DFT results

formula & case & method & remark & smallest bond length d(Ru–Al) [Å] & maximum bond distance r$_{max}$(Ru–Al) [Å] & minimum Ru–Ru bond length [Å] & length of the longest ruthenium–ruthenium bond [Å] & length of the Ru-Si bond to the adsorbed species [Å] \\
\hline
bare RuAl(110) & surface Ru atom (bonded to 6 Al and 4 Ru, and to Si of the adsorbate; 0.1 Å above the adsorbate-free surface's top heavy atom) beside intact adsorbed SiH3, coverage 1.00 per nm² & r2SCAN+rVV10 & partly dissociated, with a bond stretched by over 18%; at best metastable, as a reacted form is lower & 2.53 & 2.66 & 2.88 & 3.18 & 2.58 \\